Relaxed structures from a DFT study of CoH(PF3)4 adsorbed on Co/Si-terminated CoSi(100) precovered with 2.6 PF3 per nm²

They can include metastable forms and reference structures, such as a clean host or a free molecule. Learned potentials proposed many of the starting structures, and made any amorphous part.

A slab (Co64F12P4Si64), relaxed in rev-vdW-DF2 with the first 64 atoms held:
144
Lattice="12.4992 0 0 0 12.4992 0 0 0 25" pbc="T T F"
Co 0 2.219 6
Co 6.25 2.219 6
Co 3.125 5.344 6
Co 9.374 5.344 6
Co 0 8.469 6
Co 6.25 8.469 6
Co 3.125 11.594 6
Co 9.374 11.594 6
Si 0.983 0 6.055
Si 7.232 0 6.055
Si 4.107 3.125 6.055
Si 10.357 3.125 6.055
Si 0.983 6.25 6.055
Si 7.232 6.25 6.055
Si 4.107 9.374 6.055
Si 10.357 9.374 6.055
Si 4.687 0.58 6.874
Si 10.937 0.58 6.874
Co 2.468 1.562 6.929
Co 8.718 1.562 6.929
Si 1.562 3.704 6.874
Si 7.812 3.704 6.874
Co 5.593 4.687 6.929
Co 11.842 4.687 6.929
Si 4.687 6.829 6.874
Si 10.937 6.829 6.874
Co 2.468 7.812 6.929
Co 8.718 7.812 6.929
Si 1.562 9.954 6.874
Si 7.812 9.954 6.874
Co 5.593 10.937 6.929
Co 11.842 10.937 6.929
Co 4.687 2.468 8.21
Co 10.937 2.468 8.21
Co 1.562 5.593 8.21
Co 7.812 5.593 8.21
Co 4.687 8.718 8.21
Co 10.937 8.718 8.21
Co 1.562 11.842 8.21
Co 7.812 11.842 8.21
Si 0.58 1.562 8.264
Si 6.829 1.562 8.264
Si 3.704 4.687 8.264
Si 9.954 4.687 8.264
Si 0.58 7.812 8.264
Si 6.829 7.812 8.264
Si 3.704 10.937 8.264
Si 9.954 10.937 8.264
Co 5.344 0 9.139
Co 11.594 0 9.139
Si 3.125 0.983 9.084
Si 9.374 0.983 9.084
Co 2.219 3.125 9.139
Co 8.469 3.125 9.139
Si 0 4.107 9.084
Si 6.25 4.107 9.084
Co 5.344 6.25 9.139
Co 11.594 6.25 9.139
Si 3.125 7.232 9.084
Si 9.374 7.232 9.084
Co 2.219 9.374 9.139
Co 8.469 9.374 9.139
Si 0 10.357 9.084
Si 6.25 10.357 9.084
Co 0.014 2.212 10.414
Co 6.264 2.212 10.414
Co 3.138 5.338 10.425
Co 9.387 5.338 10.425
Co 0.012 8.478 10.432
Co 6.261 8.478 10.432
Co 3.139 11.599 10.423
Co 9.388 11.599 10.423
Si 0.987 0.006 10.497
Si 7.237 0.006 10.497
Si 4.109 3.127 10.482
Si 10.359 3.126 10.482
Si 0.983 6.249 10.488
Si 7.233 6.249 10.488
Si 4.109 9.377 10.502
Si 10.359 9.377 10.502
Si 4.707 0.574 11.295
Si 10.956 0.574 11.295
Co 2.465 1.572 11.339
Co 8.715 1.572 11.339
Si 1.57 3.694 11.301
Si 7.82 3.694 11.301
Co 5.602 4.66 11.293
Co 11.852 4.66 11.293
Si 4.691 6.814 11.304
Si 10.941 6.814 11.304
Co 2.482 7.777 11.312
Co 8.732 7.777 11.312
Si 1.58 9.94 11.301
Si 7.829 9.94 11.301
Co 5.596 10.941 11.357
Co 11.845 10.941 11.357
Co 4.737 2.462 12.588
Co 10.987 2.462 12.589
Co 1.596 5.579 12.6
Co 7.845 5.579 12.6
Co 4.731 8.722 12.621
Co 10.981 8.722 12.621
Co 1.62 11.853 12.612
Co 7.869 11.853 12.612
Si 0.6 1.525 12.883
Si 6.85 1.525 12.883
Si 3.721 4.647 12.852
Si 9.971 4.647 12.852
Si 0.613 7.767 12.862
Si 6.863 7.767 12.862
Si 3.733 10.895 12.868
Si 9.983 10.895 12.868
Si 3.213 0.915 13.429
Si 9.463 0.915 13.429
Si 0.061 4.052 13.426
Si 6.31 4.052 13.426
Co 5.328 6.176 13.413
Co 11.578 6.176 13.413
Co 2.212 9.306 13.406
Co 8.461 9.306 13.406
Si 3.214 7.168 13.465
Si 9.463 7.168 13.465
Si 0.109 10.278 13.463
Si 6.358 10.278 13.463
Co 5.363 12.403 13.546
Co 11.613 12.403 13.546
Co 2.241 3.017 13.552
Co 8.491 3.017 13.552
P 2.395 3.227 15.604
P 8.645 3.226 15.604
P 5.491 12.488 15.603
P 11.742 12.488 15.603
F 3.714 3.838 16.226
F 9.965 3.836 16.225
F 5.417 1.405 16.31
F 11.667 1.404 16.311
F 1.368 4.146 16.384
F 7.619 4.146 16.384
F 0.529 11.959 16.355
F 6.776 11.96 16.356
F 2.287 1.961 16.546
F 8.535 1.96 16.546
F 4.408 11.754 16.49
F 10.66 11.752 16.491

A slab (Co64F12P4Si64), relaxed in rev-vdW-DF2 with the first 64 atoms held:
144
Lattice="12.4992 0 0 0 12.4992 0 0 0 25" pbc="T T F"
Co 0 2.219 6
Co 6.25 2.219 6
Co 3.125 5.344 6
Co 9.374 5.344 6
Co 0 8.469 6
Co 6.25 8.469 6
Co 3.125 11.594 6
Co 9.374 11.594 6
Si 0.983 0 6.055
Si 7.232 0 6.055
Si 4.107 3.125 6.055
Si 10.357 3.125 6.055
Si 0.983 6.25 6.055
Si 7.232 6.25 6.055
Si 4.107 9.374 6.055
Si 10.357 9.374 6.055
Si 4.687 0.58 6.874
Si 10.937 0.58 6.874
Co 2.468 1.562 6.929
Co 8.718 1.562 6.929
Si 1.562 3.704 6.874
Si 7.812 3.704 6.874
Co 5.593 4.687 6.929
Co 11.842 4.687 6.929
Si 4.687 6.829 6.874
Si 10.937 6.829 6.874
Co 2.468 7.812 6.929
Co 8.718 7.812 6.929
Si 1.562 9.954 6.874
Si 7.812 9.954 6.874
Co 5.593 10.937 6.929
Co 11.842 10.937 6.929
Co 4.687 2.468 8.21
Co 10.937 2.468 8.21
Co 1.562 5.593 8.21
Co 7.812 5.593 8.21
Co 4.687 8.718 8.21
Co 10.937 8.718 8.21
Co 1.562 11.842 8.21
Co 7.812 11.842 8.21
Si 0.58 1.562 8.264
Si 6.829 1.562 8.264
Si 3.704 4.687 8.264
Si 9.954 4.687 8.264
Si 0.58 7.812 8.264
Si 6.829 7.812 8.264
Si 3.704 10.937 8.264
Si 9.954 10.937 8.264
Co 5.344 0 9.139
Co 11.594 0 9.139
Si 3.125 0.983 9.084
Si 9.374 0.983 9.084
Co 2.219 3.125 9.139
Co 8.469 3.125 9.139
Si 0 4.107 9.084
Si 6.25 4.107 9.084
Co 5.344 6.25 9.139
Co 11.594 6.25 9.139
Si 3.125 7.232 9.084
Si 9.374 7.232 9.084
Co 2.219 9.374 9.139
Co 8.469 9.374 9.139
Si 0 10.357 9.084
Si 6.25 10.357 9.084
Co 0.011 2.213 10.424
Co 6.266 2.228 10.423
Co 9.387 5.335 10.423
Co 3.137 5.354 10.422
Co 0.011 8.463 10.424
Co 6.266 8.478 10.422
Co 3.137 11.603 10.422
Co 9.387 11.585 10.423
Si 0.985 0.003 10.495
Si 7.233 0.001 10.49
Si 4.111 3.138 10.49
Si 10.358 3.117 10.496
Si 0.985 6.253 10.495
Si 7.233 6.251 10.49
Si 4.111 9.387 10.49
Si 10.358 9.367 10.496
Si 4.704 0.569 11.299
Si 10.942 0.566 11.303
Co 8.739 1.529 11.306
Co 2.46 1.569 11.345
Si 1.576 3.699 11.304
Si 7.826 3.687 11.298
Co 11.858 4.66 11.302
Si 4.704 6.819 11.299
Si 10.942 6.815 11.303
Co 2.46 7.819 11.345
Co 8.739 7.779 11.306
Si 1.576 9.949 11.304
Si 7.826 9.937 11.298
Co 11.858 10.91 11.302
Co 5.584 4.691 11.352
Co 5.585 10.94 11.351
Co 4.725 2.451 12.586
Co 10.99 2.482 12.624
Co 1.614 5.586 12.616
Co 7.852 5.596 12.598
Co 4.725 8.7 12.586
Co 10.991 8.732 12.624
Co 1.614 11.835 12.615
Co 7.852 11.845 12.598
Si 0.607 1.522 12.87
Si 6.854 1.517 12.853
Si 3.733 4.624 12.888
Si 9.973 4.668 12.857
Si 0.608 7.772 12.871
Si 6.854 7.767 12.854
Si 3.733 10.874 12.888
Si 9.973 10.917 12.857
Si 3.211 0.901 13.434
Co 8.453 3.059 13.402
Si 0.07 4.064 13.433
Co 11.585 6.186 13.413
Si 3.211 7.151 13.434
Co 8.454 9.308 13.402
Si 0.07 10.313 13.433
Co 11.585 12.435 13.413
Si 9.466 0.931 13.465
Si 6.347 4.019 13.454
Si 9.466 7.18 13.465
Si 6.347 10.269 13.454
Co 2.243 3.007 13.556
Co 5.361 6.145 13.551
Co 2.243 9.258 13.556
Co 5.361 12.394 13.551
P 5.559 0.057 15.605
P 2.287 3.119 15.613
P 5.558 6.306 15.604
P 2.293 9.383 15.612
F 6.109 1.407 16.218
F 6.088 7.662 16.221
F 1.744 4.415 16.339
F 1.756 10.687 16.327
F 3.673 3.031 16.37
F 6.519 5.343 16.413
F 3.68 9.296 16.366
F 6.503 11.581 16.418
F 1.5 2.056 16.478
F 4.28 6.142 16.524
F 1.505 8.33 16.489
F 4.279 12.414 16.525

A slab (Co64F12P4Si64), relaxed in rev-vdW-DF2 with the first 64 atoms held:
144
Lattice="12.4992 0 0 0 12.4992 0 0 0 25" pbc="T T F"
Co 0 2.219 6
Co 6.25 2.219 6
Co 3.125 5.344 6
Co 9.374 5.344 6
Co 0 8.469 6
Co 6.25 8.469 6
Co 3.125 11.594 6
Co 9.374 11.594 6
Si 0.983 0 6.055
Si 7.232 0 6.055
Si 4.107 3.125 6.055
Si 10.357 3.125 6.055
Si 0.983 6.25 6.055
Si 7.232 6.25 6.055
Si 4.107 9.374 6.055
Si 10.357 9.374 6.055
Si 4.687 0.58 6.874
Si 10.937 0.58 6.874
Co 2.468 1.562 6.929
Co 8.718 1.562 6.929
Si 1.562 3.704 6.874
Si 7.812 3.704 6.874
Co 5.593 4.687 6.929
Co 11.842 4.687 6.929
Si 4.687 6.829 6.874
Si 10.937 6.829 6.874
Co 2.468 7.812 6.929
Co 8.718 7.812 6.929
Si 1.562 9.954 6.874
Si 7.812 9.954 6.874
Co 5.593 10.937 6.929
Co 11.842 10.937 6.929
Co 4.687 2.468 8.21
Co 10.937 2.468 8.21
Co 1.562 5.593 8.21
Co 7.812 5.593 8.21
Co 4.687 8.718 8.21
Co 10.937 8.718 8.21
Co 1.562 11.842 8.21
Co 7.812 11.842 8.21
Si 0.58 1.562 8.264
Si 6.829 1.562 8.264
Si 3.704 4.687 8.264
Si 9.954 4.687 8.264
Si 0.58 7.812 8.264
Si 6.829 7.812 8.264
Si 3.704 10.937 8.264
Si 9.954 10.937 8.264
Co 5.344 0 9.139
Co 11.594 0 9.139
Si 3.125 0.983 9.084
Si 9.374 0.983 9.084
Co 2.219 3.125 9.139
Co 8.469 3.125 9.139
Si 0 4.107 9.084
Si 6.25 4.107 9.084
Co 5.344 6.25 9.139
Co 11.594 6.25 9.139
Si 3.125 7.232 9.084
Si 9.374 7.232 9.084
Co 2.219 9.374 9.139
Co 8.469 9.374 9.139
Si 0 10.357 9.084
Si 6.25 10.357 9.084
Co 0.011 2.229 10.422
Co 6.267 2.209 10.424
Co 3.14 5.339 10.42
Co 9.383 5.35 10.427
Co 0.018 8.477 10.425
Co 6.258 8.463 10.42
Co 3.138 11.6 10.427
Co 9.39 11.589 10.42
Si 0.983 0.008 10.497
Si 4.112 3.126 10.488
Si 10.358 3.126 10.492
Si 7.232 6.248 10.499
Si 0.987 6.258 10.484
Si 4.106 9.368 10.493
Si 10.364 9.387 10.494
Si 7.237 12.494 10.489
Si 4.699 0.563 11.3
Si 10.95 0.57 11.306
Co 8.734 1.535 11.305
Co 2.461 1.567 11.35
Si 1.582 3.697 11.293
Si 7.818 3.691 11.305
Co 5.615 4.66 11.307
Co 11.832 4.689 11.344
Si 4.692 6.817 11.301
Si 10.958 6.821 11.298
Co 2.487 7.783 11.311
Co 8.711 7.817 11.337
Si 1.572 9.936 11.305
Si 7.826 9.949 11.301
Co 5.607 10.908 11.297
Co 11.837 10.941 11.358
Co 4.734 2.47 12.588
Co 10.984 2.461 12.612
Co 1.595 5.584 12.582
Co 7.864 5.604 12.629
Co 4.735 8.735 12.621
Co 10.98 8.698 12.594
Co 1.604 11.843 12.601
Co 7.863 11.839 12.61
Si 3.727 4.66 12.84
Si 0.607 1.507 12.879
Si 6.853 1.536 12.851
Si 9.98 4.634 12.868
Si 0.608 7.758 12.875
Si 6.846 7.778 12.857
Si 3.723 10.91 12.851
Si 9.983 10.88 12.892
Si 9.443 0.93 13.436
Co 8.456 3.055 13.419
Si 0.097 4.014 13.426
Co 5.322 6.189 13.405
Si 9.458 7.156 13.42
Co 2.201 9.307 13.415
Si 6.32 10.313 13.428
Co 5.337 12.435 13.418
Si 3.223 0.909 13.461
Co 2.251 3.039 13.543
Si 6.337 4.057 13.464
Si 3.212 7.177 13.467
Si 0.096 10.277 13.473
Co 11.612 6.118 13.559
Co 8.489 9.258 13.551
Co 11.61 12.398 13.553
P 11.753 0.099 15.601
P 2.601 3.274 15.569
P 11.622 6.171 15.623
P 8.483 9.328 15.611
F 3.979 2.792 16.183
F 2.628 4.736 16.175
F 11.473 1.514 16.25
F 8.048 10.661 16.343
F 0.624 12.298 16.33
F 10.239 6.179 16.398
F 12.298 7.387 16.37
F 7.546 8.341 16.416
F 9.812 9.069 16.423
F 12.292 5.014 16.472
F 1.655 2.614 16.644
F 10.819 11.754 16.557

A slab (Co65F24HP8Si64), relaxed in rev-vdW-DF2 with the first 64 atoms held:
162
Lattice="12.4992 0 0 0 12.4992 0 0 0 27.5" pbc="T T F"
Co 0 2.219 6
Co 6.25 2.219 6
Co 3.125 5.344 6
Co 9.374 5.344 6
Co 0 8.469 6
Co 6.25 8.469 6
Co 3.125 11.594 6
Co 9.374 11.594 6
Si 0.983 0 6.055
Si 7.232 0 6.055
Si 4.107 3.125 6.055
Si 10.357 3.125 6.055
Si 0.983 6.25 6.055
Si 7.232 6.25 6.055
Si 4.107 9.374 6.055
Si 10.357 9.374 6.055
Si 4.687 0.58 6.874
Si 10.937 0.58 6.874
Co 2.468 1.562 6.929
Co 8.718 1.562 6.929
Si 1.562 3.704 6.874
Si 7.812 3.704 6.874
Co 5.593 4.687 6.929
Co 11.842 4.687 6.929
Si 4.687 6.829 6.874
Si 10.937 6.829 6.874
Co 2.468 7.812 6.929
Co 8.718 7.812 6.929
Si 1.562 9.954 6.874
Si 7.812 9.954 6.874
Co 5.593 10.937 6.929
Co 11.842 10.937 6.929
Co 4.687 2.468 8.21
Co 10.937 2.468 8.21
Co 1.562 5.593 8.21
Co 7.812 5.593 8.21
Co 4.687 8.718 8.21
Co 10.937 8.718 8.21
Co 1.562 11.842 8.21
Co 7.812 11.842 8.21
Si 0.58 1.562 8.264
Si 6.829 1.562 8.264
Si 3.704 4.687 8.264
Si 9.954 4.687 8.264
Si 0.58 7.812 8.264
Si 6.829 7.812 8.264
Si 3.704 10.937 8.264
Si 9.954 10.937 8.264
Co 5.344 0 9.138
Co 11.594 0 9.138
Si 3.125 0.983 9.084
Si 9.374 0.983 9.084
Co 2.219 3.125 9.138
Co 8.469 3.125 9.138
Si 0 4.107 9.084
Si 6.25 4.107 9.084
Co 5.344 6.25 9.138
Co 11.594 6.25 9.138
Si 3.125 7.232 9.084
Si 9.374 7.232 9.084
Co 2.219 9.374 9.138
Co 8.469 9.374 9.138
Si 0 10.357 9.084
Si 6.25 10.357 9.084
Co 0.013 2.226 10.418
Co 6.263 2.21 10.42
Co 3.139 5.336 10.421
Co 9.389 5.337 10.419
Co 0.016 8.477 10.427
Co 6.264 8.463 10.428
Co 3.141 11.603 10.427
Co 9.385 11.601 10.429
Si 0.985 0.011 10.494
Si 7.236 0.002 10.504
Si 4.109 3.123 10.491
Si 10.361 3.132 10.494
Si 7.235 6.243 10.485
Si 0.984 6.253 10.482
Si 4.109 9.373 10.49
Si 10.361 9.381 10.491
Si 4.704 0.567 11.302
Si 10.957 0.572 11.303
Co 2.464 1.571 11.35
Si 1.573 3.695 11.297
Si 7.825 3.696 11.303
Co 5.607 4.663 11.297
Co 11.832 4.694 11.344
Si 4.691 6.813 11.301
Si 10.952 6.819 11.299
Co 2.482 7.778 11.302
Co 8.728 7.786 11.297
Si 1.581 9.938 11.296
Si 7.823 9.943 11.306
Co 5.612 10.909 11.315
Co 8.717 1.57 11.352
Co 11.838 10.939 11.353
Co 4.74 2.48 12.608
Co 10.987 2.454 12.604
Co 1.594 5.578 12.584
Co 7.858 5.585 12.606
Co 4.723 8.723 12.605
Co 10.975 8.702 12.602
Co 1.604 11.844 12.596
Co 7.866 11.853 12.632
Si 6.848 7.778 12.837
Si 0.6 1.51 12.886
Si 6.853 1.531 12.875
Si 9.976 4.633 12.882
Si 3.72 4.661 12.852
Si 0.61 7.752 12.859
Si 3.728 10.904 12.854
Si 9.984 10.884 12.868
Si 3.214 0.912 13.448
Si 0.078 4.029 13.439
Si 6.311 4.063 13.429
Co 5.328 6.184 13.421
Si 9.439 7.164 13.405
Co 2.206 9.301 13.403
Co 8.461 9.293 13.42
Si 0.105 10.255 13.443
Co 5.328 12.437 13.416
Si 9.466 0.91 13.452
Co 2.234 3.037 13.549
Si 3.206 7.17 13.454
Si 6.337 10.294 13.454
Co 8.489 3.019 13.564
Co 11.61 6.137 13.558
Co 11.614 12.382 13.56
P 2.477 3.24 15.591
P 8.557 3.198 15.618
P 11.637 6.423 15.604
P 11.84 12.321 15.611
H 6.039 9.841 15.999
F 8.867 9.238 16.142
F 5.399 0.114 16.22
F 2.734 4.683 16.194
F 6.005 6.979 16.172
F 12.143 7.809 16.18
F 0.797 12.417 16.223
F 3.672 2.516 16.34
F 9.949 3.406 16.338
F 7.796 4.396 16.325
F 10.275 6.367 16.418
F 11.373 11.045 16.432
F 3.47 11.238 16.424
F 11.158 0.905 16.538
F 8.002 2.043 16.547
F 8.495 11.558 16.48
F 1.322 2.803 16.577
F 12.478 5.491 16.564
F 3.833 7.798 16.678
P 8.083 10.187 17.148
P 5.31 7.945 17.218
P 4.847 11.462 17.163
Co 6.079 9.843 17.508
F 9.139 10.178 18.317
F 4.323 12.377 18.335
F 5.203 6.924 18.416
P 6.099 9.864 19.587
F 6.608 11.156 20.321
F 6.963 8.8 20.351
F 4.746 9.671 20.361

A slab (Co65F24HP8Si64), relaxed in rev-vdW-DF2 with the first 64 atoms held:
162
Lattice="12.4992 0 0 0 12.4992 0 0 0 27.5" pbc="T T F"
Co 0 2.219 6
Co 6.25 2.219 6
Co 3.125 5.344 6
Co 9.374 5.344 6
Co 0 8.469 6
Co 6.25 8.469 6
Co 3.125 11.594 6
Co 9.374 11.594 6
Si 0.983 0 6.055
Si 7.232 0 6.055
Si 4.107 3.125 6.055
Si 10.357 3.125 6.055
Si 0.983 6.25 6.055
Si 7.232 6.25 6.055
Si 4.107 9.374 6.055
Si 10.357 9.374 6.055
Si 4.687 0.58 6.874
Si 10.937 0.58 6.874
Co 2.468 1.562 6.929
Co 8.718 1.562 6.929
Si 1.562 3.704 6.874
Si 7.812 3.704 6.874
Co 5.593 4.687 6.929
Co 11.842 4.687 6.929
Si 4.687 6.829 6.874
Si 10.937 6.829 6.874
Co 2.468 7.812 6.929
Co 8.718 7.812 6.929
Si 1.562 9.954 6.874
Si 7.812 9.954 6.874
Co 5.593 10.937 6.929
Co 11.842 10.937 6.929
Co 4.687 2.468 8.21
Co 10.937 2.468 8.21
Co 1.562 5.593 8.21
Co 7.812 5.593 8.21
Co 4.687 8.718 8.21
Co 10.937 8.718 8.21
Co 1.562 11.842 8.21
Co 7.812 11.842 8.21
Si 0.58 1.562 8.264
Si 6.829 1.562 8.264
Si 3.704 4.687 8.264
Si 9.954 4.687 8.264
Si 0.58 7.812 8.264
Si 6.829 7.812 8.264
Si 3.704 10.937 8.264
Si 9.954 10.937 8.264
Co 5.344 0 9.138
Co 11.594 0 9.138
Si 3.125 0.983 9.084
Si 9.374 0.983 9.084
Co 2.219 3.125 9.138
Co 8.469 3.125 9.138
Si 0 4.107 9.084
Si 6.25 4.107 9.084
Co 5.344 6.25 9.138
Co 11.594 6.25 9.138
Si 3.125 7.232 9.084
Si 9.374 7.232 9.084
Co 2.219 9.374 9.138
Co 8.469 9.374 9.138
Si 0 10.357 9.084
Si 6.25 10.357 9.084
Co 0.013 2.226 10.418
Co 6.263 2.21 10.42
Co 3.139 5.336 10.421
Co 9.389 5.338 10.419
Co 0.016 8.477 10.427
Co 6.264 8.463 10.428
Co 3.141 11.603 10.427
Co 9.385 11.602 10.429
Si 0.986 0.011 10.494
Si 7.236 0.002 10.504
Si 4.109 3.123 10.491
Si 10.361 3.132 10.494
Si 7.235 6.244 10.485
Si 0.984 6.253 10.483
Si 4.109 9.373 10.491
Si 10.361 9.381 10.491
Si 4.704 0.567 11.302
Si 10.957 0.572 11.303
Co 2.464 1.572 11.35
Si 1.573 3.695 11.297
Si 7.825 3.696 11.303
Co 5.607 4.663 11.297
Co 11.832 4.694 11.344
Si 4.691 6.813 11.301
Si 10.952 6.819 11.299
Co 2.482 7.778 11.302
Co 8.728 7.786 11.297
Si 1.581 9.938 11.296
Si 7.823 9.944 11.306
Co 5.612 10.909 11.315
Co 8.718 1.57 11.352
Co 11.838 10.939 11.353
Co 4.74 2.48 12.608
Co 10.987 2.454 12.604
Co 1.594 5.578 12.584
Co 7.858 5.585 12.606
Co 4.723 8.723 12.605
Co 10.975 8.703 12.601
Co 1.605 11.844 12.596
Co 7.867 11.853 12.632
Si 6.848 7.778 12.838
Si 0.6 1.511 12.886
Si 6.853 1.532 12.875
Si 9.976 4.633 12.882
Si 3.72 4.661 12.852
Si 0.61 7.752 12.859
Si 3.728 10.904 12.855
Si 9.985 10.884 12.869
Si 3.214 0.912 13.447
Si 0.078 4.03 13.439
Si 6.311 4.063 13.429
Co 5.328 6.184 13.421
Si 9.439 7.164 13.405
Co 2.206 9.301 13.403
Co 8.461 9.293 13.42
Si 0.106 10.255 13.443
Co 5.328 12.438 13.417
Si 9.466 0.911 13.452
Co 2.234 3.038 13.549
Si 3.206 7.17 13.455
Si 6.338 10.294 13.454
Co 8.489 3.019 13.564
Co 11.609 6.137 13.558
Co 11.615 12.382 13.56
P 2.477 3.241 15.591
P 8.559 3.2 15.618
P 11.637 6.424 15.604
P 11.846 12.323 15.61
H 6.052 9.854 15.998
F 8.875 9.244 16.136
F 5.421 0.128 16.206
F 2.737 4.683 16.193
F 6.011 6.995 16.179
F 12.14 7.813 16.179
F 0.805 12.424 16.218
F 3.671 2.515 16.341
F 9.952 3.407 16.336
F 7.8 4.399 16.324
F 10.276 6.366 16.419
F 11.386 11.046 16.434
F 3.485 11.267 16.435
F 11.163 0.906 16.539
F 8.004 2.046 16.549
F 8.515 11.565 16.476
F 1.322 2.806 16.578
F 12.481 5.495 16.564
F 3.84 7.824 16.677
P 8.098 10.196 17.144
P 5.317 7.966 17.22
P 4.869 11.485 17.161
Co 6.094 9.861 17.508
F 9.158 10.181 18.311
F 4.362 12.412 18.332
F 5.203 6.949 18.421
P 6.118 9.885 19.587
F 6.638 11.173 20.32
F 6.977 8.816 20.35
F 4.766 9.701 20.365

A slab (Co65F24HP8Si64), relaxed in rev-vdW-DF2 with the first 64 atoms held:
162
Lattice="12.4992 0 0 0 12.4992 0 0 0 27.5" pbc="T T F"
Co 0 2.219 6
Co 6.25 2.219 6
Co 3.125 5.344 6
Co 9.374 5.344 6
Co 0 8.469 6
Co 6.25 8.469 6
Co 3.125 11.594 6
Co 9.374 11.594 6
Si 0.983 0 6.055
Si 7.232 0 6.055
Si 4.107 3.125 6.055
Si 10.357 3.125 6.055
Si 0.983 6.25 6.055
Si 7.232 6.25 6.055
Si 4.107 9.374 6.055
Si 10.357 9.374 6.055
Si 4.687 0.58 6.874
Si 10.937 0.58 6.874
Co 2.468 1.562 6.929
Co 8.718 1.562 6.929
Si 1.562 3.704 6.874
Si 7.812 3.704 6.874
Co 5.593 4.687 6.929
Co 11.842 4.687 6.929
Si 4.687 6.829 6.874
Si 10.937 6.829 6.874
Co 2.468 7.812 6.929
Co 8.718 7.812 6.929
Si 1.562 9.954 6.874
Si 7.812 9.954 6.874
Co 5.593 10.937 6.929
Co 11.842 10.937 6.929
Co 4.687 2.468 8.21
Co 10.937 2.468 8.21
Co 1.562 5.593 8.21
Co 7.812 5.593 8.21
Co 4.687 8.718 8.21
Co 10.937 8.718 8.21
Co 1.562 11.842 8.21
Co 7.812 11.842 8.21
Si 0.58 1.562 8.264
Si 6.829 1.562 8.264
Si 3.704 4.687 8.264
Si 9.954 4.687 8.264
Si 0.58 7.812 8.264
Si 6.829 7.812 8.264
Si 3.704 10.937 8.264
Si 9.954 10.937 8.264
Co 5.344 0 9.138
Co 11.594 0 9.138
Si 3.125 0.983 9.084
Si 9.374 0.983 9.084
Co 2.219 3.125 9.138
Co 8.469 3.125 9.138
Si 0 4.107 9.084
Si 6.25 4.107 9.084
Co 5.344 6.25 9.138
Co 11.594 6.25 9.138
Si 3.125 7.232 9.084
Si 9.374 7.232 9.084
Co 2.219 9.374 9.138
Co 8.469 9.374 9.138
Si 0 10.357 9.084
Si 6.25 10.357 9.084
Co 0.014 2.229 10.426
Co 6.264 2.22 10.436
Co 3.14 5.339 10.416
Co 9.387 5.349 10.423
Co 0.017 8.479 10.424
Co 6.265 8.468 10.42
Co 3.144 11.584 10.429
Co 9.386 11.585 10.418
Si 4.112 3.129 10.49
Si 10.361 3.132 10.488
Si 0.987 6.253 10.489
Si 7.234 6.256 10.498
Si 4.114 9.373 10.49
Si 10.361 9.389 10.495
Si 0.982 12.497 10.484
Si 7.233 12.488 10.489
Si 4.703 0.561 11.321
Si 10.949 0.568 11.3
Co 2.481 1.532 11.29
Co 8.725 1.526 11.297
Si 1.58 3.696 11.288
Si 7.83 3.689 11.295
Co 5.595 4.693 11.344
Co 11.843 4.694 11.349
Si 4.702 6.823 11.308
Si 10.96 6.824 11.291
Co 2.484 7.788 11.298
Co 8.71 7.815 11.339
Si 1.57 9.936 11.305
Si 7.827 9.941 11.313
Co 5.607 10.925 11.323
Co 11.833 10.944 11.359
Co 4.717 2.473 12.602
Co 10.967 2.462 12.595
Co 1.621 5.606 12.602
Co 7.87 5.592 12.615
Co 4.735 8.716 12.609
Co 10.978 8.703 12.591
Co 1.602 11.845 12.589
Co 7.857 11.826 12.614
Si 0.602 1.517 12.84
Si 3.73 10.907 12.837
Si 6.835 1.504 12.851
Si 9.986 4.627 12.88
Si 3.729 4.657 12.87
Si 0.603 7.782 12.864
Si 6.846 7.764 12.888
Si 9.979 10.877 12.907
Si 3.188 0.926 13.421
Si 9.449 0.919 13.408
Co 8.454 3.038 13.405
Co 2.2 3.061 13.387
Si 0.102 4.017 13.441
Si 6.35 4.013 13.433
Si 9.478 7.136 13.408
Si 3.196 7.196 13.44
Co 2.202 9.315 13.427
Co 11.625 6.142 13.54
Si 0.09 10.291 13.48
Si 6.324 10.304 13.453
Co 5.307 12.428 13.547
Co 5.364 6.129 13.558
Co 8.489 9.236 13.576
Co 11.611 12.413 13.559
H 5.038 0.24 15.501
P 11.76 0.286 15.592
P 5.439 6.146 15.623
P 11.865 6.201 15.59
P 8.705 9.166 15.633
F 7.961 12.426 15.92
F 4.237 3.175 16.039
F 11.97 1.788 16.058
F 2.763 10.839 16.06
F 0.715 5.694 16.245
F 4.854 9.751 16.159
F 11.812 7.595 16.336
F 9.993 9.809 16.287
F 2.31 1.86 16.443
F 7.441 2.186 16.398
F 6.301 5.086 16.43
F 6.004 7.422 16.365
F 8.812 7.758 16.364
F 10.867 5.414 16.528
F 4.104 6.008 16.464
F 0.416 12.14 16.455
F 7.644 9.798 16.624
F 10.575 12.464 16.585
P 7.033 0.739 16.9
P 4.114 10.943 16.874
P 3.8 1.972 16.967
Co 5.02 0.297 17.108
F 7.973 0.694 18.169
F 3.644 10.148 18.158
F 3.492 2.814 18.269
P 5.063 0.212 19.196
F 5.854 11.551 19.896
F 3.705 0.077 19.974
F 5.668 1.425 19.989
